Compound; Space group; System; Method; Remark; Result
α-cristobalite SiO2(101) surface with 4.9 single silanol groups per nm²; -; "band of the bend of OH bonded to Si (mixed with the rock of CH3 bonded to N; antisymmetric N-C stretch of CH3 bonded to N; the higher in wavenumber of 2 such; one mode per cell) at the reacting site after the step O-SiMe3* + ZrCp(NMe2)3 → O-Zr(C5H5)(NMe2)2* + SiMe3(NMe2) (earlier: SiMe3(NMe2) binds at O-H and loses NMe2 as HNMe2), cell covering 1.6 square nanometres"; rev-vdW-DF2; "not checked against measurements; the product may have lower forms"; infrared intensity (per cell, field normal to the surface) 72 km/mol
molybdenum(IV) sulfide; -; Mo primary knock-on atom (PKA), 2H, struck atom bonded to 6 S, 150-atom supercell, T = 0 K, r2SCAN+rVV10 lattice, kick direction near 3° off [10-10], 65° from pointing at a bonded neighbour, straight-line path 1.4 Å from the Mo atom 2.8 Å in front, one run after a 51.4 eV kick; r2SCAN molecular dynamics; -; "distance of the struck atom from its site (at 6.73 fs) 0.67 Å; distance of the struck atom from its site (at 9.07 fs) 0.90 Å; distance of the struck atom from its site (at 13.93 fs) 1.34 Å; distance of the struck atom from its site (at 20.56 fs) 1.90 Å; distance of the struck atom from its site (at 30.67 fs) 2.55 Å; distance of the struck atom from its site (at 46.7 fs) 3.29 Å"
Se-site-doped 2H-MoSe2 (P63/mmc) with an atomic ratio Cl/(Se + Cl) of 1.56% (5.0×10²⁰ cm⁻³); -; bulk layered crystal, periodic neutral dopants, undoped r2SCAN+rVV10 lattice, site symmetry 3m; r2SCAN+rVV10; "not checked against measurements; another form is close in energy, and other methods may prefer it; the moment in the relaxation may come from a coarse k-mesh"; magnetic moment per dopant 0.27 μB
alpha-aluminium oxide; R-3c, rhombohedral; C_{Al}-Si_{Al} pair, charge +1, spin 1/2, about C3 symmetry, nucleus: Al with 6 O at 1.84 to 1.97 Å, 2.84 Å from the atom with the most spin, mean of 3 alike; r2SCAN on HSE06 geometries; -; "quadrupole coupling eQVzz/h of ²⁷Al 5.59 MHz; net spin on the atom (in its Voronoi cell) 0.001 electrons"
gaseous IrCl2Br; -; name: bromodichloroiridium; G0W0@ωB97X-D3(BJ)//ωB97X-D3(BJ); not checked against measurements; "binding energy of occupied level 7 (counted from the highest, with levels of like energy grouped) 11.5 eV; binding energy of occupied level 8 (counted from the highest, with levels of like energy grouped) 12.1 eV; binding energy of occupied level 9 (counted from the highest, with levels of like energy grouped) 12.3 eV; binding energy of occupied level 10 (counted from the highest, with levels of like energy grouped) 12.6 eV; binding energy of occupied level 11 (counted from the highest, with levels of like energy grouped) 12.7 eV; binding energy of occupied level 12 (counted from the highest, with levels of like energy grouped) 12.9 eV"
amorphous In-Ga-Zn-O (In:Ga:Zn = 1:2:1); -; "O atom (bonded to 1 Ga and 3 Zn; 3.53 Å from the defect) at an O vacancy with one H 2.4 Å away (charge -1; as H on metal; the missing O was bonded to 3 Ga; the metals nearest to the vacant site are Ga at 1.4 Å, Zn at 2.0 Å, Ga at 2.3 Å, Zn at 3.0 Å and Ga at 3.2 Å)"; DFT (r2SCAN); "such values missed their lab check; a learned potential made the glass; metals trap two of the electrons, and in HSE06 such forms are almost never as stable as charge +1"; "quadrupole coupling C_Q of ¹⁷O -2.18 MHz; field-gradient asymmetry η 0.42"
the aqueous cleavage of the Si-Si bond of SiH-Si at a corner of a ten-atom cage cut from silicon and capped with H, as on a (111) face (a cluster model of silicon) by NH2O⁻; -; 3 further explicit waters, etchant at 1 mol/L, associative path; ωB97M-V/SMD//B3LYP-D4; this method missed its lab check; "gas-phase electronic part of the Gibbs energy barrier at 25 °C -24.2 kJ/mol; continuum solvation part of the Gibbs energy barrier at 25 °C 56.3 kJ/mol; zero-point part of the Gibbs energy barrier at 25 °C -13.0 kJ/mol; thermal enthalpy part of the Gibbs energy barrier at 25 °C 4.6 kJ/mol; entropic (-TΔS) part of the Gibbs energy barrier at 25 °C 45.5 kJ/mol"
Ir(111) (clean); -; band of the symmetric N-C stretch of CH3 bonded to N (4 modes per cell) at the reacting site after the step Ti(NMe2)4 → Ti(NMe2)3* + NMe2*, cell covering 1.0 square nanometres; r2SCAN+rVV10; the product may have lower forms; "mean length of the stretching bonds 1.463 Å; Cartesian force constant between the bond's two atoms (along the bond) 18.1 eV/Å²"
AlN in the NaCl (B1) structure containing 25% beryllium and 25% tin on the metal sites; -; 0 GPa, Al24Be12Sn12N48 quasirandom supercell, single configuration; r2SCAN+rVV10; -; "effective coordination number of N 4.2; mean bond length of N 1.956 Å"
reaction Sc(cyclo[CCHCHCHCH])(Me-amd)(Cp)* → Sc(Me-amd)(Cp)* + cyclo[CCHCHCHCH]* on Sc/Si-terminated ScSi(010) (axes c < a < b); -; Me-amd: N,N'-dimethylacetamidinate; harmonic transition-state theory on RPBE//rev-vdW-DF2; the saddle is mainly another motion than the bond's breaking; log10 of the backward rate constant in s⁻¹ (300 °C, per site at unit coverages) 7.4
wet-etch step in which aqueous OH⁻ breaks the Si-N bond of the SiCN cluster model SiF3-NHCH3; -; 1 M etchant, 3 more waters treated explicitly, associative channel; r2SCAN-D4/SMD//B3LYP-D4; "this method missed its lab check; the change with temperature is unreliable; ωB97M-V's Si-N barriers are far below those from measured etch rates"; log10 of the Eyring rate per bond in s⁻¹ (80 °C, 1 mol/L of etchant) 6.4
polar orthorhombic (Pca21) ZrO2 with Be on 3.12% of the cation sites and compensating vacancies on 1.56% of the O sites; -; (111) film at 0% biaxial strain, one quasi-random Zr31BeO63 cell, uniform polarization reversal with oxygen crossing the cation planes, through Pbcm; HSE06 on r2SCAN+rVV10 geometries; -; calculated band gap (at the transition state) 4.69 eV
reaction Ru(chd)(CO)3* → Ru(cyclo[CH2CHCHCHCHCH])(CO)3* + H* on Al-terminated RuAl(100) precovered with 22.3 Ru per nm²; -; 1.61 nm² cell, chd: 1,3-cyclohexadiene; rev-vdW-DF2; "this method missed its lab check on clean surfaces' barriers; the program warned about an electronic state; the layer rearranges into a higher form than its reference, and a lower one may exist; the search may have missed a lower arrangement of the layer; further bonds break past the saddle"; energy of the transition state relative to the gas-phase reactant -5.23 eV
interstitial O in a TiN(001)/a-Al2O3/TiN(001) stack; -; at a depth of 2.1 Å into the electrode from interface 1, 8.6×10¹³ cm⁻²; hybrid DFT (HSE06); "one site in one model; the defect moves or rebonds away from this site"; Bader charge of the O atom -1.48 e
amorphous gallium zinc oxide with an atomic Ga:Zn ratio of 1:2; -; 84 O atoms, defect-free, melt-quenched sample 3; LAK on r2SCAN geometries; "such values missed their lab check; a learned potential made the glass"; "mean size of the quadrupole coupling C_Q of ¹⁷O (over all) 3.43 MHz; mean size of the quadrupole coupling C_Q of ¹⁷O (over the 37 bonded to 3 metals) 4.49 MHz; mean size of the quadrupole coupling C_Q of ¹⁷O (over the 47 bonded to 4 metals) 2.60 MHz"
substitutional Cl at the O site in a-InGaZnO with In:Ga:Zn = 2:1:2; -; average over sites; DFT (r2SCAN); "a learned potential made the glass; not checked against measurements; some of the neutral vacancies are shallow in r2SCAN, and may ionise in a larger cell"; Fermi level, counted upwards from the conduction band minimum, at which the ion takes two electrons and parts into a neutral O vacancy and a distant ion (charge +1) 0.73 eV